Task: estimate the rev-vdW-DF2//r2SCAN+rVV10 result for the reaction NH2* + PhCOOH → C7H5O2* + NH3 (PhCOOH = benzoic acid) on amorphous Si3N4 with surface densities of 4.3 NH2 and 4.3 NH per nm² (in-plane cell area 1.16 nm²) (remark: r2SCAN+rVV10 missed its lab check on barriers; its edge-sharing tetrahedra may be unusually reactive; one patch of a glass that a learned potential made; the slab has a lower form).
Answer: ΔE‡ (from the adsorbed state) 0.88 eV and transition-state level, with the zero of energy at the separated reactants -0.21 eV

Task: estimate the ωB97M-V//r2SCAN+rVV10 with a CCSD(T) cluster correction result for the reaction SiH2Cl* + H* → SiH2* + HCl(g) (elimination from an adsorbed fragment; the group's Cl leaves with the other site's H, and its Si atom bonds to that site) at two bonded surface atoms (Si-SiH2Cl and Si-H) on otherwise H-covered Si(110) (1.25 nm² cell) (remark: not checked against measurements; a lower path may exist).
Answer: Ea 3.24 eV and activation energy of the reverse reaction starting from the adsorbed products 0.81 eV

Q: What does RPBE//r2SCAN+rVV10 give for the etch step (*O)Si(OH)3 + HF(g) → *OH + SiF(OH)3(g) (HF breaking the last Si-O back bond; once the site has reacted with 2 H2O) on hydroxylated (101) face of α-cristobalite (SiO2) bearing 4.9 Q³ silanols per nm² (A_cell = 1.63 nm²) (remark: r2SCAN+rVV10 missed its lab check on barriers)?
A: The intrinsic activation barrier (referenced to the adsorbed reactants) is 1.72 eV, the transition-state energy minus the sum of the isolated reactant energies is 1.27 eV and the reverse barrier height measured from the adsorbed product state is 2.14 eV.

Q: What does rev-vdW-DF2//r2SCAN+rVV10 give for the reaction N2(g) → N2* (addition to dangling bonds; one N atom bonds to each site) at an atom of a step's edge and the lower terrace's nearest (bare Si and bare C) on otherwise H-passivated 4H-SiC(000-1) surface with bilayer-high steps (in-plane supercell area 2.62 nm²) (remark: r2SCAN+rVV10 missed its lab check on barriers; a barrierless path may exist)?
A: The transition-state energy relative to the adsorbed state is 0.31 eV, the ΔE‡ measured from the infinitely separated reactants is -0.13 eV, the reverse barrier is 0.69 eV and the overall reaction barrier, maximum energy rise from any state to a subsequent state is 0.31 eV.

Q: What does optB88-vdW//r2SCAN+rVV10 give for the reaction CH3O3S* + H2O → MeSO3H + OH* at a full inhibitor layer of methanesulfonic acid (bound by MeSO3H → CH3SO3* + ½ H2; 6.1 per nm²) on bare W(110) (1.48 nm² cell) (remark: r2SCAN+rVV10 missed its lab check on layers' densities and losses; a higher saddle may lie on the way; a lower path may exist; includes a rearrangement of the surface; the top comes before the co-reactant splits)?
A: The ΔE‡ (from the adsorbed state) is 1.99 eV.

Task: estimate the r2SCAN+rVV10 result for the reaction pyrrole → C4H4N* + H* (by C-H scission, with the H going to the surface's N) on bare TiN(100) surface (in-plane cell area 1.16 nm²) (remark: this method missed its lab check on barriers; its electronic state is in doubt).
Answer: ΔE‡ (from the adsorbed state) 1.29 eV and transition-state level, with the zero of energy at the separated reactants 0.49 eV

Q: What does r2SCAN+rVV10 give for the reaction GeCl4(g) → GeCl3* + Cl* (dissociative adsorption; GeCl3 goes to the Ge atom and Cl to the Si atom) at the two atoms of one dimer (bare Si and bare Ge) on 2×1-reconstructed Si(001), otherwise H-terminated (in-plane supercell area 2.36 nm²) (remark: this method missed its lab check on barriers)?
A: The transition-state energy relative to the adsorbed state is 0.09 eV, the ΔE‡ measured from the infinitely separated reactants is -0.33 eV, the reverse barrier is 2.74 eV and the overall reaction barrier, maximum energy rise from any state to a subsequent state is 0.09 eV.

Q: What does rev-vdW-DF2//r2SCAN+rVV10 give for the reaction CF3COOH → O2CCF3* + H* on bare Ru(0001) (1.01 nm² cell) (remark: r2SCAN+rVV10 missed its lab check on barriers)?
A: The ΔE‡ (from the adsorbed state) is 0.51 eV and the transition-state level, with the zero of energy at the separated reactants is -0.56 eV.